Computed values

Compound, Space group, System, Method, Remark, Result
β-MoB, Cmcm, "r2SCAN structure, axes c < a < b", r2SCAN, -, Sharvin conductance per unit area through the (111) plane 1.04 ×10¹⁵ S/m²
hydroxyl-terminated α-Al2O3(0001) (15.3 μ-OH/nm²), -, "loss peak (mostly the O-H stretch of weakly hydrogen-bonded OH bonded to two Al) in the infrared difference spectrum (after less before, reacting groups only, field normal to the surface, 20 cm-1 line width) of the step O-HfCl3* + H2O → O-HfCl2(OH)* + HCl (earlier: HfCl4 binds at O-H and loses Cl as HCl), cell area 1.4 nm²", r2SCAN+rVV10, such values missed their lab check in r2SCAN+rVV10; the product may have lower forms, harmonic frequency 3738 cm-1
gaseous RhCp(C2Me2)(CO), -, name: (2-butyne)(carbonyl)(cyclopentadienyl)rhodium, binary-encounter-Bethe (BEB) theory on Hartree-Fock orbitals with an ωB97M-V threshold, not checked against measurements; Hartree-Fock's electronic state may differ from DFT's, electron collisional ionisation rate coefficient in a Maxwellian plasma with kT_e = 2 eV 1.3e-15 m³/s; electron collisional ionisation rate coefficient in a Maxwellian plasma with kT_e = 3 eV 7.6e-15 m³/s; electron collisional ionisation rate coefficient in a Maxwellian plasma with kT_e = 5 eV 4.1e-14 m³/s; electron collisional ionisation rate coefficient in a Maxwellian plasma with kT_e = 10 eV 2e-13 m³/s
monoclinic hafnium oxide, No. 14, "(F_i–H_i) defect complex, total magnetization (μB): 1 for q = +1, 0 for q = 0", DD-r2SCAN, "from an extrapolated curve; such barriers missed their lab check, and real ones can be far lower", "nonradiative electron capture barrier in the Marcus approximation, charge state +1 before capture 1.91 eV"
"In-W-Zn-O in the amorphous phase, cation composition In:W:Zn = 3:1:2", -, -, HSE06, a learned potential made the glass; not checked against measurements, relative contribution of In orbitals to the top valence state 2 %; relative contribution of W orbitals to the top valence state 0 %; relative contribution of Zn orbitals to the top valence state 10 %; relative contribution of O orbitals to the top valence state 87 %
"amorphous mixed oxide of indium, gallium and zinc in the atomic proportions 2:1:2", -, "H atom (neighbours Ga at 1.65 Å (which has 3 O), Zn at 1.66 Å (3 O); nearest O at 2.72 and 2.83 Å) at an O vacancy holding one H (charge -1; as H on metal; the missing O was bonded to 1 In, 1 Ga and 1 Zn; nearest metals Ga at 1.8 Å, Zn at 2.0 Å, In at 2.5 Å, Zn at 3.0 Å and Zn at 3.3 Å)", LAK on r2SCAN geometries, "such values missed their lab check, which had only other elements; a learned potential made the glass; it may ionize in a larger cell; metals trap two of the electrons, and in HSE06 such forms are almost never as stable as charge +1; includes a lasting rearrangement of the glass", C_Q (e²qQ/h) of ²H 0.094 MHz; η (EFG) 0.15
Dy2O3, Ia-3, interstitial As, HSE06, -, "nearest-neighbour As–O distance, charge state +5 1.85 Å; nearest-neighbour As–O distance, charge state +3 1.77 Å; nearest-neighbour As–O distance, charge state +1 2.07 Å; nearest-neighbour As–O distance, charge state -1 1.94 Å; nearest-neighbour As–Dy distance, charge state -3 2.53 Å"
SnO2 (P42/mnm) with Cl on 1.56% of the O sites (8.6×10²⁰ cm⁻³), -, "periodic array of neutral dopants, at the undoped r2SCAN lattice, site symmetry mm2, no spin-orbit coupling", HSE06 on r2SCAN geometries, "this method missed its lab check; another form is close in energy, and other methods may prefer it", theoretical dopant-induced band-gap change ΔEg between host-derived band edges -0.084 eV
aqueous etch step in which water breaks the Ge-H bond of SiGe (modeled as the cluster Ge(SiH3)2F-H), -, "3 additional explicit water molecules, pure water, associative mechanism", LC-ωPBE-D3(BJ)/SMD//B3LYP-D4, this method missed its lab check; the change with temperature is unreliable; ωB97M-V's barriers for Ge and SiGe are far above those from measured etch rates, log10(k_Eyring/s⁻¹) per bond at 80 °C in pure water -8.4; log10(k_Eyring/s⁻¹) per bond at 160 °C in pure water -6.0
OH-terminated amorphous SiO2 (4.1 OH nm⁻²), -, "reaction O-H* + MoCl5 → O-MoCl4* + HCl at a full inhibitor layer of phenylphosphonic acid (bound by PhPO3H2 + OH* → PC6H6O3* + H2O; 3.4 per nm²), less one molecule per cell,, 1.45 nm² supercell", rev-vdW-DF2//r2SCAN+rVV10, not checked against measurements; one patch of a glass that a learned potential made; the slab has a lower form, reaction energy between isolated reactants and isolated products 0.34 eV
bare AlN (10-10) substrate, -, "C atom (in CH3; bonded to 3 H, and to Al of the surface; one of 2 alike) of reacted InMe3 (split into CH3In (on N) and 2 × CH3 (on Al)), θ = 1.08 nm⁻²", r2SCAN ΔSCF on r2SCAN+rVV10 geometries, not checked against measurements; other products may be lower, C 1s XPS chemical shift vs. gas-phase In(CH3)3 (C bonded to 3 H and In) -1.18 eV; initial-state part of the C 1s shift (relative to C bonded to 3 H and In in gaseous InMe3) -0.10 eV; final-state (screening) part of the C 1s shift (relative to C bonded to 3 H and In in gaseous InMe3) -1.08 eV
brookite TiO2 with 2 Sc for Ti and 1 O vacancy in 8 formula units, -, "lowest arrangement found, stress-free, space group P-1", r2SCAN+rVV10, not checked against measurements; the brookite cell's phonons weren't tested, shortest lattice parameter 5.377 Å; second-longest unit-cell edge 5.662 Å; largest lattice constant 9.541 Å; Vf.u. 36.13 Å³; maximum displacement d_max from ideal sites 1.21 Å
amorphous In-Ga-Zn oxide (In:Ga:Zn = 1:4:1), -, "Ga atom (bonded to 5 O; to 4 O without the defect; 3.48 Å from the defect) at interstitial H (charge -1; as H on metal; nearest metals Ga at 1.6 Å, Ga at 2.2 Å, Ga at 3.2 Å, Ga at 3.3 Å and In at 3.4 Å)", r2SCAN, such values missed their lab check; a learned potential made the glass; usually not the lowest form at this charge; includes a lasting rearrangement of the glass, C_Q (e²qQ/h) of ⁷¹Ga -28.4 MHz; η (EFG) 0.32
gas-phase reaction Al(iPr-amd)(C2H5)2 → Al(iPr-amd)(C2H5) + C2H5, -, "iPr-amd: N,N'-diisopropylacetamidinate", ωB97M-V//PBE0-D3(BJ), not checked against measurements, "heat of reaction, ΔH, at 298 K 349.8 kJ/mol"
the reaction CH2OH* → HCHO* + H* on Ni/Si-terminated NiSi(111), -, -, harmonic transition-state theory on r2SCAN+rVV10//rev-vdW-DF2, the same calculation in rev-vdW-DF2 missed its lab check on barriers, "200 °C forward rate constant, log10(k/s⁻¹) 11.0; 300 °C forward rate constant, log10(k/s⁻¹) 11.3; 400 °C forward rate constant, log10(k/s⁻¹) 11.5; log10(k_rev/s⁻¹) at 300 °C, per site at unit coverages 0.6"
gas-phase dissociation RuCp2 → RuCp + Cp, -, -, PBE0-D3(BJ)//ωB97X-D3(BJ), not checked against measurements, D_0 5.85 eV
C, Fd-3m, "W on C's site, in its lowest form at each charge", r2SCAN, -, "acceptor level (0/-) above Ev 3.72 eV; shift per unit pressure of the (0/-1) defect level measured from the valence band edge, ET − EV 2 meV/GPa; pressure coefficient of EC − ε(0/-1) 3 meV/GPa"
gaseous SiF3(NHtBu), -, name: (tert-butylamino)trifluorosilane, ωB97X-D3(BJ), -, Hirshfeld charge on Si 0.58 e; partial charge per F atom (Hirshfeld) -0.19 e; Hirshfeld charge on the tert-butylamido ligand 0.00 e
a-In-Ga-Zn-O (In:Ga:Zn = 4:1:1) containing an H_i defect, -, independent structural model 1 with 174 atoms, HSE06 (relaxed in HSE06) + transition-state theory with r2SCAN prefactors, "a learned potential made the glass; the activation energy is too high, to judge by measurements", "log10(D [cm²/s]) (q = +1, T = 100 °C) -21.9; log10(D [cm²/s]) (q = +1, T = 200 °C) -17.5; log10(D [cm²/s]) (q = +1, T = 300 °C) -14.6; log10(D [cm²/s]) (q = +1, T = 400 °C) -12.6"
bare NiAl(110), -, "O atom (bonded to 2 Al and Ni of the surface) of adsorbed atomic O, coverage 1.08 per nm²", RPBE ΔSCF on r2SCAN+rVV10 geometries, not checked against measurements, work-function-corrected O 1s binding energy shift vs. O with 2 bonded H neighbours in H2O vapour (Φ of the adsorbate-free surface added) -5.54 eV
"Ge-Si bond breaking by H2O, with assistance from NH3, in the water-solvated Ge(SiH3)(OH)2-SiH3 cluster model of SiGe", -, "3 additional explicit water molecules, 1 M etchant, associative mechanism", ωB97M-V/SMD//B3LYP-D4, this method missed its lab check, "free energy of the pre-reaction complex with respect to the isolated reactants at 25 °C 16.4 kJ/mol; ΔG(INT1, adduct) at 25 °C relative to separated reactants 51.8 kJ/mol; Gibbs free energy of the second intermediate (bond cleaved, new group on the central atom) relative to the separated reactants at 25 °C 104.4 kJ/mol; free energy of the third activated complex (H transfer) relative to the sum of the individual reactant free energies at 25 °C 111.4 kJ/mol; ΔG(separated reactants → product complex) at 25 °C -11.0 kJ/mol"
decomposition of surface-bound CH3C(CH)OH to surface-bound CH3C(CH)O and hydrogen adatom on Cu(111), -, -, harmonic transition-state theory on r2SCAN+rVV10//rev-vdW-DF2, the same calculation in rev-vdW-DF2 missed its lab check on barriers, "200 °C forward rate constant, log10(k/s⁻¹) 6.6; 300 °C forward rate constant, log10(k/s⁻¹) 7.8; 400 °C forward rate constant, log10(k/s⁻¹) 8.6; log10(k_rev/s⁻¹) at 300 °C, per site at unit coverages 4.2"
amorphous In-Zn oxide (In:Zn = 5:1), -, "102 O atoms, defect-free, quenched sample 1", r2SCAN, such values missed their lab check; a learned potential made the glass, average magnitude of the ¹⁷O quadrupole coupling constant C_Q over all O atoms 3.03 MHz; mean absolute ¹⁷O quadrupolar coupling constant C_Q over the 26 sites coordinated by 3 metal atoms 4.85 MHz; mean absolute ¹⁷O quadrupolar coupling constant C_Q over the 71 sites coordinated by 4 metal atoms 2.46 MHz; mean absolute ¹⁷O quadrupolar coupling constant C_Q over the 5 sites coordinated by 5 metal atoms 1.63 MHz
gas-phase ion-pair formation e⁻ + TiMeCl → TiMe⁺ + Cl⁻ + e⁻, -, -, PBE0-D3(BJ)//ωB97X-D3(BJ), not checked against measurements, reaction threshold energy from thermochemistry at 0 K 7.79 eV